Calculated properties

formula & space group & method & E$_{form}$ [eV/atom] \\
\hline
Sr$_2$SeI$_2$ & P$\bar{3}$m1 & vdW-DF2 & -2.12 \\